{"compound": "amorphous InGaZnO4 (cooled at 3 K/ps)", "system": "hydroxyl's O at interstitial H (charge -1; with two electrons trapped on metals)", "method": "LAK ΔSCF on r2SCAN geometries", "remark": "a learned potential made the glass; without the cell's charged background, about 0.2 eV higher per unit of positive charge; some sites may ionize in a larger cell; some sites aren't minima in HSE06; most sites include a lasting rearrangement of the glass; most sites are probably less stable than at charge +1", "average O 1s binding energy shift of 28 sites with respect to the O average in the defect-free film [eV]": 1.15, "O 1s BE shift vs. the defect-free film's O mean (lowest of 28 sites) [eV]": 0.09, "O 1s binding energy minus its mean over O atoms in the defect-free film, highest of 28 sites [eV]": 2.28, "mean core-level binding-energy shift ΔE_B of O 1s (3 sites bonded to 1 Ga and 1 Zn, zero at the O average of the defect-free film) [eV]": 1.31, "mean core-level binding-energy shift ΔE_B of O 1s (3 sites bonded to 2 In and 1 Zn, zero at the O average of the defect-free film) [eV]": 1.47, "mean core-level binding-energy shift ΔE_B of O 1s (4 sites bonded to 1 In and 1 Ga, zero at the O average of the defect-free film) [eV]": 1.04}